DFT results

At the DFT (r2SCAN) level, neutral Thᵢ in filled skutterudite ThPt₄Ge₁₂ (34-atom cell, from the pure elements) shows an E_form of 0.26 eV.
According to DFT (r2SCAN), neutral v_P (site 4 of 5) in In₅GaP₅As (Pmm2) (24-atom cell, from the pure elements) (remark: doubtful) has an E_form of 2.96 eV.
According to hybrid DFT (HSE06), neutral Zrᵢ in HfZr₂O (Pnna) (32-atom cell, from the pure elements) (remark: doubtful: it includes the strain energy of another functional's geometry) has an E_form of 4.59 eV.
According to SevenNet-0 (machine-learned potential), a neutral Sc vacancy in LuScB2O6 (R-3) (40-atom cell, from the pure elements) has an E_form of 13.66 eV.
According to r2SCAN+D3(BJ)-ATM, neutral v_In (site 2 of 3) in In₃PAs₂ (P2₁) (24-atom cell, from the pure elements) has an E_form of 4.29 eV.
According to hybrid DFT (HSE06), neutral v_Zn in SrAuZn₂Ga (I4mm) (25-atom cell, from the pure elements) (remark: doubtful: it includes the strain energy of another functional's geometry) has an E_form of 0.84 eV.
At the BEEF-vdW level, a neutral Ni-on-Fe antisite in FeCo2PdNi4 (P-4m2) (32-atom cell, from the pure elements) (remark: doubtful: it includes the strain energy of another functional's geometry) shows an E_form of 0.28 eV.
At the rSCAN level, a neutral Ga vacancy in GaAlS3 (R32) (40-atom cell, from the pure elements) (remark: doubtful: it includes the strain energy of another functional's geometry) shows an E_form of 5.14 eV.
At the DFT (PBEsol) level, neutral v_Li in LiCaSb (Pnma) (24-atom cell, from the pure elements) shows an E_form of 1.55 eV.
At the SCAN level, a neutral Te-on-S antisite (site 2 of 3) in Cd2Hg2S3Te (Pm) (32-atom cell, from the pure elements) (remark: doubtful: it includes the strain energy of another functional's geometry) shows an E_form of 0.38 eV.
According to DFT (PBEsol), neutral v_Pd (next to 2 Ga, 2 Ge and 7 Pd) in Pd₈Ga₂Ge (Immm) (33-atom cell, from the pure elements) has an E_form of 0.81 eV.
According to AM05, neutral v_Pd in Sc₄CoPd₂Zn (R-3m) (32-atom cell, from the pure elements) (remark: doubtful: it includes the strain energy of another functional's geometry) has an E_form of 2.26 eV.
According to DFT (LDA), a neutral Sr interstitial in Sr2Al7Si (P-4m2) (40-atom cell, from the pure elements) (remark: doubtful: it includes the strain energy of another functional's geometry) has an E_form of 2.61 eV.
According to BEEF-vdW, neutral Va_Pt in VPt₂Pd₆ (Fmmm) (27-atom cell, from the pure elements) (remark: doubtful: it includes the strain energy of another functional's geometry) has an E_form of 0.93 eV.
According to hybrid DFT (HSE06), neutral v_As (site 2 of 2) in In₂AsSb (P1) (32-atom cell, from the pure elements) (remark: doubtful: it includes the strain energy of another functional's geometry) has an E_form of 2.75 eV.
At the MACE-MPA-0 (machine-learned potential) level, neutral Cᵢ in Ca₂AgAl₇ (P4mm) (40-atom cell, from the pure elements) shows an E_form of 1.62 eV.
According to DFT (LDA), a neutral Zr-on-Hf antisite (next to 9 Hf and 5 Pd) in Hf3ZrPd2 (P4mm) (24-atom cell, from the pure elements) (remark: doubtful: it includes the strain energy of another functional's geometry) has an E_form of 0.00 eV.
According to DFT (r2SCAN), neutral Feᵢ in RbAg₂FeV₂O₈ (P-3) (42-atom cell, from the pure elements) (remark: not the ground state; doubtful) has an E_form of 1.54 eV.
According to rev-vdW-DF2, a neutral Mn vacancy in MnBr2 (P63mc) (24-atom cell, Br-rich) has an E_form of -1.15 eV.
At the DFT (PBEsol) level, neutral v_In (site 2 of 3) in ScIn₃S₆ (P2₁/m) (40-atom cell, from the pure elements) shows an E_form of 2.90 eV.
According to DFT (PBEsol), a neutral C interstitial in Pd3Ni5Ge4 (Pm) (24-atom cell, from the pure elements) has an E_form of 2.33 eV.
At the PBEsol+D3(BJ) level, neutral v_N (site 1 of 3) in In₃Al₂N₅ (R-3m) (70-atom cell, from the pure elements) (remark: doubtful: it includes the strain energy of another functional's geometry) shows an E_form of 2.79 eV.
According to r2SCAN+D4, neutral Ag_S in AgS₂ (Pa-3) (24-atom cell, S-rich) has an E_form of 1.74 eV.
According to r2SCAN-L, neutral Pd_W in WPd₂ (Immm) (27-atom cell, Pd-rich) (remark: doubtful: it includes the strain energy of another functional's geometry) has an E_form of 0.00 eV.